Compound; Space group; Case; Functional; Remark; Result; observed
PbHg2SeTe2; Imm2; on the lattice of PbCd2SeTe2; PBEsol; doubtful; m_e* 0.19 m_e; -
YH3O3; P6_3; -; B3LYP; -; calculated bandgap 6.3 eV; -
2H-aluminum monophosphide; -; -; HSE06; -; calculated min. direct gap 3.323 eV; AlP (zincblende, F-43m): smallest direct gap 3.62 eV (300 K, excitonic gap, photoluminescence)
NbSnO4; Cmmm; -; PBEsol; -; formation energy from the elements -2.2 eV atom⁻¹; -